Computed values

CH2NH* dissociation to CHNH* + H* on Si-terminated IrSi(011) (cell axes ordered b < a < c) by rev-vdW-DF2 (remark: this method missed its lab check) => activation barrier relative to the adsorbed reactant 0.42 eV, transition-state energy relative to the gas-phase reactant -1.28 eV
the reaction MoOCl2* → MoCl2* + O* on Mo(321) by rev-vdW-DF2 (remark: this method missed its lab check) => activation barrier relative to the adsorbed reactant 0.38 eV
C6H6* → c-[CCHCHCHCHCH]* + H* step on the Ir(111) slab by RPBE//rev-vdW-DF2 => activation barrier relative to the adsorbed reactant 1.26 eV, transition-state energy relative to the gas-phase reactant 0.76 eV
reaction Al(Me-amd)(CH3)2* → Al(CH3)2* + Me-amd* on Ru(0001), Me-amd: N,N'-dimethylacetamidinate by r2SCAN+rVV10//rev-vdW-DF2 (remark: the same calculation in rev-vdW-DF2 missed its lab check; a bond is so stretched that an adsorbate may be little more than its pieces) => activation barrier relative to the adsorbed reactant 0.42 eV